Computed values

formula; case; functional; remark; result
amorphous Ga2O3; one triplet O2 molecule, at one cell's bottleneck, in a ring of 5 Ga and 5 O atoms, centred 1.66 Å from the nearest atom of the undisturbed glass, closest contact O to Ga 2.28 Å; r2SCAN+rVV10; "a learned potential made the glass; bonds of the glass change; the search can miss sites where the gas takes an electron or reacts; a lower path may be missing"; "jump length across the barrier 2.3 angstrom; maximum net displacement of a glass atom in the jump over the barrier 1.1 angstrom"
reduced-density amorphous SiO2; one NO molecule, at one cell's bottleneck, in a ring of 8 Si and 8 O atoms, centred 2.39 Å from the nearest atom of the undisturbed glass, closest contact N to O 2.58 Å; r2SCAN+rVV10; "the glass is a bond-switching model; the search can miss sites where the gas takes an electron or reacts"; "jump length across the barrier 4.3 angstrom; maximum net displacement of a glass atom in the jump over the barrier 0.3 angstrom; E_m of that single hop from its higher-energy site (coarser settings) 0.30 eV; single-hop migration barrier from the deeper site (coarser settings) 0.56 eV"